First-principles data

r2SCAN run on Zr4InN2 [Cmcm, orthorhombic], (001) facet finished: surface energy σ = 1.72 J m⁻²
r2SCAN run on Ca3Zr2O7 [I4/mmm, tetragonal] finished: mass per unit volume = 4.06 g/cc, E_hull (compound itself excluded from the hull) = 177 meV per atom, E_coh per atom = 6.49 eV/atom
r2SCAN run on TiTaTc2 [Fm-3m, cubic], (331) facet finished: WF = 4.19 eV
r2SCAN run on NaRhBi [P4/nmm, tetragonal] finished: surface energy of the most stable facet and termination = 0.23 J m⁻²
r2SCAN run on CuAl8Si7O28 [P1, triclinic] finished: average volume per atom = 10.7 Å3/atom
r2SCAN run on Zr4GaC2 [Cmcm], interstitial F finished: binding energy of a single interstitial F atom = 3.73 eV, volume change on inserting one F atom = 7.1 Å³, net cell magnetic moment change ΔM for one added F atom = 0.00 μB
r2SCAN run on Zr2Ta2C3 [C2/m, monoclinic] finished: mass per unit volume = 10.09 g/cc, E_hull (compound itself excluded from the hull) = 8 meV per atom, E_coh per atom = 8.00 eV/atom, DOS at EF = 0.29 per eV per atom
RPBE run on Pd4ZnIn3 [P4/mmm, tetragonal], (110) facet (remark: on (110), next to Pd) finished: dissociative adsorption barrier of gas-phase H2S (RPBE) = 0.44 eV, RPBE transition-state energy for H2S dissociation = 0.44 eV, RPBE dissociative adsorption energy of H2S (adjacent fragments) = -0.22 eV
r2SCAN run on Ir3Si [I4/mcm, tetragonal], (101) facet finished: r2SCAN-calculated hydrogen adsorption energy ΔE_H = -0.635 eV
DD-r²SCANH with spin-orbit coupling run on Cd2ZnTe3 [Cc, monoclinic] finished: excess of the smallest direct bandgap over the fundamental bandgap at the DD-r2SCANH level = 0.00 eV
the study of a defect in DD-RSH-CAM (with r²SCAN+rVV10's lattice and size correction) run on C2F6 [C2/m, monoclinic], chlorine interstitial finished: donor ionisation energy EC − ED calculated with DD-RSH-CAM = 12.15 eV, defect acceptor ionization energy EA − EV from DD-RSH-CAM = 9.09 eV, DD-RSH-CAM energy separation between the deepest defect level and the nearer of the VBM and CBM = 6.76 eV
r2SCAN run on Tl2O3 [Ia-3] finished: formation enthalpy = -0.78 eV/atom; vs experiment: formation enthalpy -390.6 kJ/mol (298 K)
r²SCAN+rVV10 run on hexagonal NbB2 finished: formation enthalpy = -0.77 eV/atom; vs experiment: formation enthalpy -246.9 kJ/mol (hexagonal)
r²SCAN+U run on Ba8PbNi7F32 [P1, triclinic] finished: formation enthalpy = -3.26 eV/atom
r2SCAN run on Zr2Al3 [Cmmm, orthorhombic] (remark: the magnetic order is undecided) finished: total magnetic moment per atom = 0.08 Bohr magnetons per atom
an optimally tuned hybrid (PBE-based) run on Cd2ZnSe3 [Imm2, orthorhombic] finished: tuned percentage of short-range HF exchange = 34.2 %, WF spread Ω for the orbital used to tune the hybrid = 2.97 Å²
r2SCAN run on Mn3InC [Pm-3m, cubic] finished: shear modulus G = 69 GPa, Young modulus = 173 GPa
r2SCAN run on TiCo2B4 [Immm, orthorhombic] finished: mass per unit volume = 6.18 g/cc, E_hull (compound itself excluded from the hull) = 60 meV per atom, E_coh per atom = 6.11 eV/atom, DOS at EF = 0.35 per eV per atom
r2SCAN run on CuIn3Sb2Te2 [P-4m2, tetragonal], (001) facet finished: surface energy σ = 0.25 J m⁻²
HSE06+D3 run on GdBiTe3 [R3m] finished: average volume per atom = 32.5 Å3/atom
r²SCANh run on Sc2InS4 [C2/m, monoclinic] finished: calculated Eg^dir = 2.73 eV, calculated band gap with SOC = 2.61 eV, mass per unit volume = 3.49 g/cc
r2SCAN run on TaIr3Al2 [P4/mmm, tetragonal], (100) facet finished: surface energy σ = 3.01 J m⁻²
r2SCAN run on GaAlAsP [R3m, rhombohedral], (01-15) facet (remark: may be polar) finished: surface energy σ = 1.11 J m⁻²
r²SCAN+U run on Mn2FeWO6 [P1, triclinic] finished: largest atomic magnetic moment = 4.17 μB, net magnetization = 0.00 T, energy by which FM order is favored over the best competing order = -27 meV per magnetic atom